DFT results

the study of a defect in DD-RSH-CAM (with r2SCAN+rVV10's lattice and size correction) predicts that interstitial H in BiInO3 in Pnma has an interstitial H donor level below the CBM (DD-RSH-CAM) of 0.99 eV, an acceptor charge transition level (CTL) of the defect above EV in DD-RSH-CAM of 3.23 eV, a depth of the deepest CTL from the closest band edge (DD-RSH-CAM functional) of 0.99 eV and a ΔE_form(H_i, q = +1, EF = E_VBM) from DD-RSH-CAM with a H2(g) reservoir of -1.94 eV.